Simulation summary

Ni substituting for Al at the coincidence interface of Al3Sc(111) with Ti(0001) (substituting for Al 3.6 Å from the interface plane, one solute atom per 0.87 nm², matched at 1:4 surface cells, rotated by 0°, Ti strained by -1.6% and -1.6%) was studied in r2SCAN (remark: not checked against measurements; an idealized interface, with no sites tried inside the Ti), where its segregation energy E_seg (zero: solute substituting in bulk Al3Sc, negative: bound) equals 0.30 eV.

A surface O atom (bonded to H and 2 Hf, and to Hf of the adsorbate; 0.2 Å above the adsorbate-free surface's top heavy atom) beside intact adsorbed HfCp(NMe2)3 on HfO2(001) (monoclinic, hydroxylated, bridging OH at 7.6 nm⁻²) (areal coverage of 0.95 per square nanometer) was studied in HSE06 ΔSCF on r2SCAN+rVV10 geometries (remark: its lab check passed, but had no case like this; partly dissociated, with a bond stretched by over 18%; at best metastable, as a reacted form is lower), where its O 1s core ionization energy (relative to the vacuum level of the surface with no adsorbate, calibrated using one experimental peak) equals 536.76 eV and its O 1s relative binding energy (substrate line set to zero) equals 1.45 eV.

Ag migration by the interstitial mechanism in NbSi2 (P6222) was studied in r2SCAN (remark: not checked against measurements), where its migration barrier in all three dimensions equals 0.73 eV and its dissolution energy of Ag at the rate-limiting saddle point (reference: bulk silver) equals 5.69 eV.

Within ωB97M-V//ωB97X-D3(BJ), the gas-phase silylation Pt(acac)2 + SiH2Cl2 → Pt(SiHCl2)(acac) + Hacac, with Hacac as the enol form of acetylacetone (Hacac: acetylacetone (enol), acac: acetylacetonate) is found to have an Eckart transmission coefficient for the highest-energy transition state at 100 °C of 1, an Eckart transmission coefficient for the highest-energy transition state at 200 °C of 1, an Eckart transmission coefficient for the highest-energy transition state at 300 °C of 1 and an Eckart transmission coefficient for the highest-energy transition state at 400 °C of 1.

Interstitial F paired with interstitial F (F_{i}–F_{i}) in CaF2 (calcium fluoride) (Fm-3m) (minimum-energy configuration at every charge state) was studied in HSE06 (remark: the supercell may bias an open shell's anisotropy; not checked against measurements), where its P_min (q = 0), lowest principal value of the elastic dipole tensor P_ij (P > 0 for expansion) equals 6.2 eV, its intermediate eigenvalue of the elastic dipole tensor in charge state 0 (positive for lattice expansion) equals 8.9 eV and its maximum eigenvalue of the elastic dipole tensor P_ij for q = 0 (positive = expansive) equals 11.3 eV.

Within harmonic transition-state theory on rev-vdW-DF2, the reaction IrCp(CO)2* → IrCp(CO)* + CO* on Ir(211) (remark: this method missed its lab check on barriers; an adsorbate's ring lies on the surface, and has nearly left its metal; it probably has a faster way to split) is found to have a log10 of the backward rate constant in site⁻¹ s⁻¹ at 300 °C and unit coverages of 6.1.

An O atom (bonded to 3 In and 1 Ga at 2.04 to 2.24 Å) in amorphous indium gallium oxide with an atomic In:Ga ratio of 3:1 (defect-free, melt-quenched sample 6) was studied in LAK on r2SCAN geometries (remark: such values missed their lab check; a learned potential made the glass), where its ¹⁷O NMR quadrupolar coupling parameter C_Q equals -2.43 MHz.

Within r2SCAN ΔSCF on r2SCAN+rVV10 geometries, a C atom (in CH3; bonded to 3 H, and to In of the surface) of the adsorbed product of the step AlMe3 → AlMe2* + Me* on pristine InAs(110) (areal coverage of 0.64 per square nanometer) (remark: its lab check passed, but had no case like this; the product may have lower forms) is found to have a C 1s core ionization energy (relative to the vacuum level of the surface with no adsorbate, calibrated using one experimental peak) of 287.71 eV.

Within HSE06 on r2SCAN geometries, an O atom (bonded to 3 In; 3.65 Å from the defect) at an O vacancy (charge 0; the missing O was bonded to 2 In and 1 Ga; nearest metals In at 1.7 Å, Ga at 1.9 Å, In at 2.4 Å, In at 3.4 Å and In at 3.4 Å) in amorphous indium gallium oxide with an atomic In:Ga ratio of 2:1 (remark: such values missed their lab check; a learned potential made the glass; it may ionize in a larger cell) is found to have a ¹⁷O NMR quadrupolar coupling parameter C_Q of 5.64 MHz.

wurtzite AlN with 8.33% Mg and 8.33% Si on the cation sublattice ((0001) film, -3% biaxial strain, Al40Mg4Si4N48 SQS cell, homogeneous polarization switching via the h-BN-like structure) was studied in PBEsol (remark: not checked against measurements), where its ferroelectric switching barrier equals 627.4 meV per formula unit, its energy of the switched state relative to the initial state, with the dopant sites unchanged equals 1.9 meV per formula unit and its half the switched polarization along c equals 149.2 μC/cm².

Al on La's site next to Hf on La's site in hexagonal La2O3 (P-3m1) (charge -1, C1 symmetry, local vibrational mode: the 3rd highest of 4 found about its light atoms, mostly of atoms other than the defect's Al) was studied in r2SCAN, where its mode kinetic energy fraction on O at 1.78 Å from the defect's Al equals 0.32, its mode kinetic energy fraction on O at 1.79 Å from the defect's Al equals 0.28, its mode kinetic energy fraction on O at 1.83 Å from the defect's Al equals 0.13, its mode kinetic energy fraction on O at 1.77 Å from the defect's Al equals 0.12 and its mode kinetic energy fraction on the defect Al equals 0.07.

Within r2SCAN on r2SCAN+rVV10 geometries, the reaction Si-O + HCl → Si-Cl + H-O of one molecule with one Si-O bond in densified a-SiO2 (lowest value found among bonds of this type) (remark: the same calculation in r2SCAN+rVV10 missed its lab check on reaction energies; the glass is a bond-switching model) is found to have an E(product) − E(empty glass) − E(free molecule) of 0.01 eV.

Within HSE06 ΔSCF on r2SCAN geometries, an O atom (neighbours Ga at 1.80 Å (which has 4 O), In at 2.09 Å (5 O), In at 2.17 Å (6 O); 2.52 Å from the defect) at an O vacancy holding one H (charge -1; as H on metal; the missing O was bonded to 1 In and 3 Ga; nearest metals Ga at 1.4 Å, Ga at 2.0 Å, Ga at 2.3 Å, In at 3.1 Å and Ga at 3.3 Å) in amorphous indium gallium oxide with an atomic In:Ga ratio of 1:2 (remark: not checked against measurements; a learned potential made the glass; metals trap two of the electrons, and in HSE06 such forms are almost never as stable as charge +1; without the cell's charged background, about 0.2 eV higher per unit of positive charge) is found to have an O 1s core-level shift (CLS) from the mean O binding energy in the pristine film of -0.99 eV.

Within optB88-vdW//rev-vdW-DF2, adsorbed SiH3 on the Si-terminated (110) surface of Mo3Si at a preadsorbed Si coverage of 8.9 atoms nm⁻² (A = 1.35 nm²) (remark: the same calculation in rev-vdW-DF2 missed its lab check on clean surfaces) is found to have a formation energy with SiH4(g) and H2(g) as reference states of -0.75 eV and a shift in adsorption energy vs. the clean surface (positive if weaker) of 0.24 eV.

The reaction Si4H10(g) → Si2H5* + Si2H5* (dissociative adsorption; Si2H5 goes to the Ge rest atom and Si2H5 to the Ge adatom) at an adatom and the nearest rest atom (bare Ge and bare Ge) on clean Ge(111)-2×2 with adatoms (1.66 nm² cell) was studied in r2SCAN+rVV10, where its shorter of the two new Si-Ge bond distances in the product equals 2.38 angstrom and its d(Si–Ge) in the product (longer of the two new bonds) equals 2.41 angstrom.

cubic BN (F-43m) with C/(C+N) = 1.56% (1.3×10²¹ cm⁻³) (without spin-orbit coupling, r2SCAN cell size and shape kept as before doping, periodically spaced neutral dopants, local point group 3m) was studied in LAK on r2SCAN geometries (remark: not checked against measurements; another form is close in energy, and other methods may prefer it), where its doping-induced energy shift of the lowest VBM sublevel, minority spin equals -0.635 eV, its minority-spin spectral weight of the lowest VBM sublevel equals 8 %, its doping-induced energy shift of the second-lowest VBM sublevel, minority spin equals -0.259 eV, its minority-spin spectral weight carried by the second-lowest level arising from the splitting of the valence band maximum (VBM) equals 21 %, its change in energy on doping of the third-lowest level of the split valence band edge, minority spin equals 0.153 eV and its spectral weight of the third-lowest split valence-band-edge level in the minority-spin channel equals 58 %.

the surface reaction Ru(acac)3(ads) → Ru(acac)2(ads) + acac(ads) on Ru(10-15) at an initial Al coverage of 5.9 nm⁻² (1.69 nm² cell, acac: acetylacetonate) was studied in optB88-vdW//rev-vdW-DF2 (remark: the same calculation in rev-vdW-DF2 missed its lab check on clean surfaces' barriers; a lower path, on which other bonds change too, may exist), where its activation energy from the adsorbed reactant equals 1.39 eV and its TS energy vs. gas-phase reactant equals -1.49 eV.

Within ωB97M-V//r2SCAN+rVV10, AlEt3 adsorbed on Si0.5Ge0.5(100)-(2×1), with one Cl on each dimer atom (coverage 0.82 per nm², reacted: split into AlC4H10Cl (with Cl from the surface, unbound) and C2H5 (on Si), 1 Al-C bond opened) (remark: not checked against measurements; one random arrangement of the alloy; counts from the monomer, though the vapour can be largely dimers; other products may be lower) is found to have a reactive chemisorption energy, gas-phase reference (negative = exothermic) of -1.92 eV.

Within HSE06 on r2SCAN+rVV10 geometries, B1-phase AlN with Sr occupying 8.33% and Ge occupying 8.33% of cation sites (zero stress, one Al40Sr4Ge4N48 special quasirandom structure (SQS)) (remark: this method missed its lab check) is found to have a calculated bandgap energy (counting any defect levels) of 4.0 eV.

A surface W atom (bonded to 10 W, and to 2 Cl of the adsorbate; 0.1 Å above the adsorbate-free surface's top heavy atom) beside the adsorbed product of the step WCl4* → WCl3* + Cl* (earlier: WCl5 dissociates at its bond to Cl) on W(110) (clean surface) (areal coverage of 0.88 per square nanometer) was studied in PBEsol ΔSCF on r2SCAN+rVV10 geometries (remark: its lab check passed, but had no case like this; the product may have lower forms), where its W 4f7/2 BE (vs. E_F, one-point calibration to experiment) equals 31.41 eV and its W 4f7/2 relative binding energy (substrate line set to zero) equals 0.02 eV.

Al at the Si position paired with Mg at the Si position (Al_{Si}–Mg_{Si}) in 4H-silicon carbide (P63mc) (4H polytype, charge 0, spin 3/2, on the hexagonal site of Si and the quasi-cubic site of Si, about Cs symmetry, nucleus: C with 3 Si at 1.86 to 1.87 Å and 1 Mg at 2.12 Å, 3.53 Å from the atom with the most spin) was studied in PBEsol on HSE06 geometries, where its A_iso(¹³C) equals 8.04 MHz, its b(¹³C) (where A∥ = a + 2b) equals 10.6 MHz and its spin-up minus spin-down electron count in the atom's Voronoi cell equals 0.368 electrons.

Within LC-ωPBE-D3(BJ)/SMD//B3LYP-D4 with no outer waters and a literature proton hydration energy, the uptake of one H2O molecule by [Ge(H3SiO4)2(OH)2](aq) yielding [Ge(H3SiO4)2(OH)3]⁻(aq) plus H⁺(aq) (ligand, in any protonation state: silicate) (remark: the same calculation in ωB97M-V/SMD missed its lab check; the method's mean absolute error on like measurements is 4.1 log units) is found to have a negative base-10 logarithm of the acid dissociation constant at 25 °C of 9.3.

Within rev-vdW-DF2, SiH3SiHSiH3(ads) on (Ni,Si)-terminated NiSi(111) with CH2CHCH2(ads) already present at 1.7 nm⁻² (A = 1.16 nm²) is found to have a shortest Si(adsorbate)–Si(surface) bond length of 2.37 angstrom, a longest Si-H bond length in the adsorbate of 1.51 angstrom and a longest Si-Si bond length in the adsorbate of 2.36 angstrom.

an extra Y atom in hydrogenated amorphous silicon, with 10% H (charge 0, mean over cells' lowest sites) was studied in PBEsol on r2SCAN geometries (remark: not checked against measurements; a learned potential made the glass; charge or spin leaves the guest in some cells; the glass settled further in some cells), where its formation energy in the Y-rich limit (bulk Y reference) equals -1.15 eV and its solution energy relative to a free Y atom equals -5.77 eV.